Computed values

Formula, Space group, Case, Method, LDA energy relative to the mixture of competing phases [meV atom⁻¹]
Sr5PtBi3, P63/mcm, compare: mixture, LDA against the same mixture relaxed again, 46
CaTi2Nb4N10, Cm, compare: mixture, LDA against the same mixture relaxed again, 81
ErCo3Si2, Imma, compare: mixture, LDA against the same mixture relaxed again, -63
Ra3Sn2Te6, R-3c, compare: mixture, LDA against the same mixture relaxed again, 71